Simulation summary

* bare Ru(0001) surface versus a methylated amorphous SiO₂ surface used to model SiOCH, with 2.8 Si-CH₃ and 1.4 OH per nm², initial uptake of tricarbonyl(trimethylenemethane)ruthenium after the inhibitor thiophene (100 Pa; a full layer wherever it stays), precursor at 10 Pa: transition-state theory on optB88-vdW//r2SCAN+rVV10 (no better than guessing on published processes) (remark: r2SCAN+rVV10 missed its lab check on sticking probabilities; first steps on ideal surfaces, not a film's selectivity; one patch of a glass that a learned potential made; the slab may have a lower form; this approach missed its lab check on selectivity; uptake on Ru(0001) may be too high; uptake on SiOCH may be too low) log10 of the uptake rate ratio of Ru(0001) to SiOCH at 150 °C 4.4